First-principles data

Formula; Space group; Case; Theory; Remark; Result
borosilicate glass with four B to 15 Si (modelled as Si30B8O72); -; reaction B-O + NH3 → B-NH2 + H-O of one molecule with one B-O bond, at one 1.37 Å bond picked for a low transition state, with the attacked B bonded to 3 O, and the leaving O to 1 B and 1 Si at an angle of 124° to the bond, at the transition state; r2SCAN+rVV10; the glass is a bond-switching model; "Bader charge on the attacked B atom 2.40 e; Bader charge q(O) of the leaving atom -1.50 e; Bader effective charge of the N atom originating from the molecule -1.52 e; partial charge (Bader) on the transferred H 0.58 e"
molybdenum boron carbide; Cmcm, #63; geometry optimized at the r²SCAN level, axis convention c < a < b; LAK; the lattice has imaginary phonons at 295 K in one or more functionals; mean Fermi velocity vF 5.42 ×10⁵ m/s
loss of one H atom from adsorbed SiH₃OCH₃ to the surface, forming SiH₂OCH₃* and H*, on Si-terminated TaSi₂(101̄2); -; -; harmonic transition-state theory on optB88-vdW//rev-vdW-DF2; "the same calculation in rev-vdW-DF2 missed its lab check on barriers; the surface itself rearranges"; log10 of the reverse rate constant in s⁻¹ at 300 °C, per site at unit coverages 7.2
a-In-Zn-O (cation ratio In:Zn = 1:3); -; O atom (bonded to 1 In and 2 Zn at 1.89 to 2.12 Å), pristine, quenched model 4; r²SCAN; "such values missed their lab check; a learned potential made the glass"; "¹⁷O quadrupolar coupling constant C_Q -3.69 MHz; asymmetry parameter of the nuclear quadrupole interaction 0.51"
amorphous In-Ga-Zn-O (In:Ga:Zn = 5:1:6); -; "Zn atom (bonded to 4 O; 2.59 Å from the defect) at interstitial H (charge +1; as a hydroxyl; nearest metals Zn at 2.5 Å, Zn at 2.6 Å, In at 2.6 Å, In at 2.6 Å and In at 2.8 Å)"; LAK on r2SCAN geometries; "such values missed their lab check; a learned potential made the glass"; C_Q(⁶⁷Zn) 20.9 MHz
one Cu atom adsorbed on the Ta(110) slab with an applied equibiaxial tensile strain of 3%; -; -; r2SCAN+rVV10; "this method missed its lab check on metal adatoms; the program warned about an electronic state"; adsorption energy relative to the free atom (negative = bound) -4.072 eV
clean Si(001)-2×1; -; band of the symmetric Si-H stretch of SiH2 bonded to C and Ge (one mode per cell) at the reacting site after the step SiH3CH3(g) → SiH2CH3* + H* (at neighbouring atoms of two dimers in one row (bare Ge and bare Ge)), 2.4 nm² cell; rev-vdW-DF2; the product may have lower forms; d_avg of the bonds involved in the stretching mode 1.497 Å
self-trapped-hole peroxide state (q = +2) in amorphous InGaZnO₄ quenched at 270 K/ps; -; on atoms within a few angstroms of one oxygen site at the valence band top, originally bonded to gallium at 1.82 Å, zinc at 1.86 Å and indium at 2.24 Å; HISS; "a learned potential made the glass; not checked against measurements, and a related check on crystals missed; one site in one model"; "Ec − ε(0/+2) 2.32 eV; ε(0/+2) − Ev 1.18 eV"
amorphous SiO₂ with 4.1×10¹⁴ OH/cm²; -; "reaction O-H* + Ru(EtCp)2 → O-Ru(EtCp)* + EtCpH (Ru(EtCp)2 = bis(ethylcyclopentadienyl)ruthenium) at a full inhibitor layer of 2,2,6,6-tetramethyl-3,5-heptanedione (enol) (bound by Hthd + OH* → C11H19O2* + H2O; 1.4 per nm²), less one molecule per cell,, supercell area 1.45 nm², p_gas = 10 Pa"; transition-state theory on ωB97M-V//r2SCAN+rVV10; "not checked against measurements; one patch of a glass that a learned potential made; the slab has a lower form; with estimated vibrations"; "Arrhenius parameter Ea for the rate constant from the adsorbed state at 250 °C 1.80 eV; log10 k_fwd (k_fwd in s⁻¹, adsorbed reactant) at 250 °C -4.1; log10(k_rev/s⁻¹) at 250 °C 4.1; Ea for desorption of the gaseous product (Arrhenius, 250 °C) 1.91 eV; lg(k_des/s⁻¹) for gaseous product desorption, T = 250 °C -2.8; log10(r_fwd / s⁻¹) per site at 250 °C, reverse reaction neglected -8.7"
HfO₂ in the antipolar Pbca phase with Mo substituting on 12.5% of cation sites and cation vacancies on 6.25% of cation sites compensating the charge; -; cell and ions relaxed to zero stress, single Hf₂₆Mo₄O₆₄ SQS cell; GGA-PBEsol; not checked against measurements; "shortest axis of the pseudocubic unit cell 4.948 Å; second-longest pseudocubic lattice parameter 5.038 Å; longest pseudocubic lattice parameter 5.201 Å"
perovskite BaZrO3 with 4 Ca for Ba in 8 formula units; -; one quasi-random cell, stress-free, space group Pm; GGA-PBEsol; not checked against measurements; "softest optical mode frequency at Γ (40 atoms per cell, LO-TO splitting not included) 66 cm^-1; maximum optical phonon frequency at Γ (40-atom cell, LO–TO splitting neglected) 774 cm^-1"
short-circuited Cr/BaTiO₃/Cr heterostructure (tetragonal P4mm film, all layers (001)-oriented); -; 17-cation-layer film, TiO₂ termination, bcc-Cr strained to the film lattice, abrupt monodomain model; RPBE on r2SCAN+rVV10 geometries; "not checked against measurements; sensitive to spin; carriers spilled into the film in r2SCAN+rVV10, so barriers and fields reflect a pinned band edge, not the interface"; out-of-plane electric field Ez inside the film (negative if antiparallel to P) -1.9 MV/cm
solid Sc(C5Me5)2(CH2SiMe3) (CH2SiMe3 has SMILES C[Si](C)(C)[CH2-]); -; molecular crystal, space group P21/c, 4 formula units per primitive cell; rev-vdW-DF2; "this method missed its lab check on differences between like compounds; this functional's sublimation energies depend on the pseudopotentials"; "electronic sublimation energy (no vibrational corrections) 140.0 kJ mol⁻¹; enthalpy of sublimation at 298 K, estimated as the static sublimation energy minus 2RT 135.1 kJ mol⁻¹; ΔE (crystal → unrelaxed gas-phase molecules) 146.4 kJ mol⁻¹; conformational energy change from the in-crystal to the relaxed gas-phase geometry -6.4 kJ mol⁻¹"
the reaction CH3CH2OH* + I* → CH3CH2O* + HI* on Mo(110); -; -; harmonic transition-state theory on rev-vdW-DF2; this method missed its lab check on barriers; "log10 of the site-normalized forward rate constant in s⁻¹ at unit coverages, 200 °C 1.5; log10 of the site-normalized forward rate constant in s⁻¹ at unit coverages, 300 °C 3.5; log10 of the site-normalized forward rate constant in s⁻¹ at unit coverages, 400 °C 4.9; log10 of the reverse rate constant in s⁻¹ at 300 °C, per site at unit coverages 9.6"
gaseous GeH4; -; name: germane; binary-encounter-Bethe (BEB) theory on Hartree-Fock orbitals with an ωB97M-V threshold; -; σ_max (total electron-impact ionization) 5.42 Å²
palladium–tungsten neutral-atom pair in isolation; -; putative electronic ground state; scalar-relativistic r2SCAN; -; "HOMO energy at 1.5 Å -3.35 eV; HOMO energy at 1.6 Å -3.50 eV; HOMO energy at 1.8 Å -3.93 eV; HOMO energy at 2 Å -4.12 eV; HOMO energy at 2.2 Å -4.20 eV"
AbC BaC structure of the antiparallel (AP) bilayer with SnSe₂ above ZrSe₂; -; bottom-up stacking notation, uppercase anions, strained into a commensurate 1×1 cell; HSE06 on r2SCAN+rVV10 geometries; not checked against measurements; calculated band-gap energy 1.1 eV
clean tungsten (110) surface; -; "(cyclopentadienyl)tris(dimethylamido)hafnium adsorbed on a full inhibitor layer of acetylacetone (enol) (bound by Hacac → C5H7O2* + ½ H2; 2.7 per nm²), cell footprint 1.48 nm²"; r2SCAN+rVV10; -; "shortest hafnium–hydrogen distance, from the molecule to an inhibitor 3.14 Å; h(Hf) of the precursor above the uppermost heavy atom of the unperturbed layer 3.6 Å; Q_Bader(adsorbate) 0.01 e"
freestanding (001)-oriented monoclinic HfO₂ (P21/c) thin film with a thickness of 6 cation layers; -; surface excess of 1 O per 26 Å² on each side, as peroxo species; HSE06 on r2SCAN+rVV10 geometries; "this method missed its lab check; the k-mesh can miss a band edge"; IE from the bulk valence band edge (two-face mean) 8.66 eV
clean CoSi₂(111) whose top three atomic planes are Si, Co and Si, in that order; -; inhibitor layer of (dimethylamino)trimethylsilane (bound by SiMe3(NMe2) → SiC5H14N* + H*), A = 1.10 nm², θ = 0.9 molecules nm⁻²; r2SCAN+rVV10; -; "mean carbon-silicon bond length to the surface 2.02 Å; mean Bader (QTAIM) charge of a molecule's largest adsorbed fragment -0.31 e; μ_cell(inhibited) − μ_cell(uninhibited), positive for the positive end outward 0.62 e Å"
a-Ga-Zn-O (cation ratio Ga:Zn = 2:1); -; "O atom (bonded to 2 Ga and 1 Zn; to 2 Ga and 2 Zn without the defect; 2.49 Å from the defect) at interstitial H (charge +1; as a hydroxyl; nearest metals Zn at 2.2 Å, Zn at 2.4 Å, Zn at 2.5 Å, Ga at 2.7 Å and Zn at 2.9 Å)"; HSE06 on r2SCAN geometries; "such values missed their lab check; a learned potential made the glass"; ¹⁷O quadrupolar coupling constant C_Q -4.02 MHz
sinoite (disilicon dinitride oxide); -; N vacancy defect (Vac_{N}), total magnetic moment 0 μB for q = +1 and 1 μB for q = 0; r2SCAN + one-dimensional multiphonon theory with HSE06 coupling; "the same atoms are lower as another defect; depends on where the coupling is taken; such values missed their lab check badly, and real capture can be far faster"; hole-capture cross section of the 0 charge state at 300 K, direct multiphonon process 2.1e-18 cm²
a-In-Zn-O (cation ratio In:Zn = 1:5); -; "O atom (bonded to 1 In and 3 Zn; 2.78 Å from the defect) at an O vacancy holding two H (charge 0; as two H on metals; the missing O was bonded to 1 In and 3 Zn; nearest metals Zn at 2.0 Å, Zn at 2.1 Å, In at 2.4 Å, Zn at 2.6 Å and Zn at 2.6 Å)"; r²SCAN; "such values missed their lab check; a learned potential made the glass"; "¹⁷O quadrupolar coupling constant C_Q 3.18 MHz; asymmetry parameter of the nuclear quadrupole interaction 0.55"
gas-phase reaction SiMe3(NC4H8) + HF → SiMe2F(NC4H8) + CH4; -; NC4H8: pyrrolidino; ωB97M(2)//PBE0-D3(BJ); -; reaction enthalpy at 298 K -162.1 kJ mol⁻¹